## hexagonal hafnium diboride
RPBE results
lattice parameter a: 3.163 Å
lattice constant c: 3.509 Å
measured: a = 3.141 Å (hexagonal)

## Li-Zr co-doped wurtzite GaN with 12.5% Li and 25% Zr on the cation sites, relaxed lattice parameters and positions (zero stress), one Ga30Zr12Li6N48 SQS, no configurational averaging
r²SCAN+rVV10 results
remark: not checked against measurements
lattice parameter a: 3.330 Å
c: 5.112 Å

## scandium-doped AlN, hexagonal BN-like polymorph with planarity enforced, 45.8% cation-site doping, relaxed lattice parameters and positions (zero stress), one Al26Sc22N48 SQS, no configurational averaging
GGA-PBEsol results
lattice parameter a: 3.484 Å
c: 4.310 Å

## Be/Sn co-substituted GaN in the layered hexagonal phase, kept flat, with cation-site fractions of 16.7% and 16.7%, respectively, relaxed lattice parameters and positions (zero stress), one Ga32Be8Sn8N48 SQS, no configurational averaging
r²SCAN+rVV10 results
remark: not checked against measurements
lattice parameter a: 3.270 Å
c: 4.878 Å

## WAl5 in P6322, No. 182
r²SCAN results
lattice parameter a: 4.869 Å
lattice constant c: 8.834 Å

## ZB Al0.67Sc0.33N containing 4.17% lutetium (cation basis), relaxed lattice parameters and positions (zero stress), one Al30Sc16Lu2N48 SQS, no configurational averaging
r²SCAN results
remark: not checked against measurements
lattice parameter a: 4.568 Å

## BN in F-43m
RPBE results
lattice parameter a: 3.643 Å
measured: a = 3.615 Å (cubic (fcc))

## wurtzite GaN with Dy on 25% of the cation sites, stress-free, one quasi-random Ga36Dy12N48 cell
DFT-LDA results
remark: not checked against measurements
lattice parameter a: 3.309 Å
c: 5.233 Å

## polar orthorhombic (Pca21) ZrO2 with Sn on 25% of the cation sites, relaxed lattice parameters and positions (zero stress), one Zr24Sn8O64 SQS, no configurational averaging
r²SCAN results
remark: not checked against measurements
lattice parameter a: 5.408 Å
b-axis lattice constant: 5.044 Å
c: 5.123 Å

## Be/Si co-doped zinc-blende AlN (12.5% Be and 12.5% Si, as fractions of cation sites), relaxed lattice parameters and positions (zero stress), one Al36Be6Si6N48 SQS, no configurational averaging
r²SCAN results
remark: not checked against measurements
lattice parameter a: 4.300 Å

## indium-doped HfO2 in the polar Pca2_1 phase, In on 6.25% of cation sites with compensating V_O on 1.56% of O sites, (001) film, in-plane biaxial strain 0%, a single quasi-random Hf30In2O63 configuration
DFT-LDA results
remark: not checked against measurements
lattice parameter a: 5.184 Å
b-axis lattice constant: 4.987 Å
c: 5.017 Å

## neodymium-doped wurtzite AlN (4.17% of cation sites), relaxed lattice parameters and positions (zero stress), one Al46Nd2N48 SQS, no configurational averaging
GGA-PBEsol results
remark: not checked against measurements
lattice parameter a: 3.145 Å
c: 5.028 Å